DFT results

Calculations on the point defect In_Sn (site 1 of 3) in ordered Sn0.375Si0.125Ge0.5 (space group Cm) (1 out of 12) with vdW-DF-cx (remark: doubtful: it includes the strain energy of another functional's geometry) yield a substitutional energy of 0.35 eV.

With optB88-vdW, we obtain for the point defect Sb_Pb in Ba2PbHfO6 (space group Fm-3m) (1 out of 4) (remark: doubtful: it includes the strain energy of another functional's geometry) a substitutional energy of -0.06 eV.

With rev-vdW-DF2, we obtain for the point defect Br_Te (site 3 of 3) in Mo4S4SeTe3 (space group P3m1) (1 out of 9) a substitutional energy of 0.22 eV.

Calculations on the point defect Bi_Se (next to 3 W) in WMoSe2S2 (space group P3m1) (1 out of 8) with PBE (remark: doubtful: it includes the strain energy of another functional's geometry) yield a substitutional energy of 2.52 eV.

With PET-OMat-S (machine-learned potential), we obtain for the point defect Co_Ni in fluorite-type NiSi2 (1 out of 8) a substitutional energy of -0.61 eV.

With PBEsol, we obtain for La substituting for Sr in Sr2ZrTiO6 (space group I4/m) (1 in 6) a substitutional energy of -0.35 eV.

Calculations on the point defect Br_Te (next to 1 Hf and 2 Zr) in a sheet of HfZrNbTe6 (1 out of 18) with PBEsol (remark: doubtful) yield a substitutional energy of -0.88 eV.

With AM05, we obtain for the point defect Pb_Y in YGaN2 (space group P-4m2) (1 out of 8) (remark: doubtful: it includes the strain energy of another functional's geometry) a substitutional energy of 4.38 eV.